Task: estimate the ωB97X-D3(BJ) result for gaseous Ti(NMe2)3(O2CH) (name: tris(dimethylamido)(formato)titanium).
Answer: shortest Ti–N bond length (central atom to ligand) 1.859 Å, longest center-to-ligand Ti–N distance 1.883 Å, shortest Ti–O bond length (central atom to ligand) 2.142 Å, longest center-to-ligand Ti–O distance 2.260 Å, minimum N-Ti-N angle 102 ° and widest angle at titanium between two Ti–N bonds 108 °